Compound  Symmetry  Case  Method  Remark  Surface energy [J/m2]
Cu8Ge(100) surface  No. 139  7.6 Å film  HSE06  doubtful: it includes the strain energy of another functional's geometry  1.40